DFT results

crystal; space group; theory; volume per atom [Å³ per atom]
BaAgAl2; C2/m; HSE; 27.3